DFT results

When the V-Mn compound V<sub>2</sub>Mn (I4/mmm) is calculated with RPA@PBEsol (remark: doubtful: it includes the strain energy of another functional's geometry), the formation energy is -0.23 eV atom⁻¹.
When Pd2UGe2 (I4/mmm, #139) is calculated with r²SCAN, the formation energy is -0.60 eV atom⁻¹.
When Pb<sub>3</sub>Zn<sub>2</sub>S<sub>4</sub>Se (R3m) is calculated with MACE-MPA-0+D3(BJ) (machine-learned potential), the formation energy is -0.54 eV atom⁻¹.
We ran RPA@PBEsol on FeZn (P4/mmm) (remark: doubtful: it includes the strain energy of another functional's geometry) and found that its formation energy is -0.03 eV atom⁻¹.
When the calcium zinc oxide CaZnO<sub>2</sub> (Pmmn) is calculated with MS0 (remark: doubtful: it includes the strain energy of another functional's geometry), the formation energy is -2.20 eV atom⁻¹.
When CrTeBr (R3m) is calculated with r2SCAN+rVV10, the formation energy is -0.84 eV atom⁻¹.
We ran r²SCAN on Y<sub>2</sub>Al<sub>3</sub>BN<sub>6</sub> (R3) and found that its formation energy is -1.46 eV atom⁻¹.
We ran r²SCAN on Pb3SnSeSTe2 (Pm, no. 6) (ordered Pm structure with 20% unlike-atom pairs) and found that its formation energy is -0.50 eV atom⁻¹.
When Rb<sub>3</sub>SbF<sub>6</sub> (R3) is calculated with SevenNet-l3i5 (machine-learned potential), the formation energy is -2.68 eV atom⁻¹.
When the tantalum tungsten molybdenum selenide TaWMo<sub>2</sub>Se<sub>8</sub> (Imm2) is calculated with vdW-DF-cx (remark: doubtful: it includes the strain energy of another functional's geometry), the formation energy is -0.65 eV atom⁻¹.
When the Th-Bi compound ThBi (P6<sub>3</sub>/mmc) is calculated with HSE, the formation energy is -0.72 eV atom⁻¹.
When MgZnSn2O6 (R3) is calculated with r²SCAN, the formation energy is -2.07 eV atom⁻¹.